DFT results

1. Sr2SiSe4 [P2_1/c]: HSEsol formation energy -1.52 eV per atom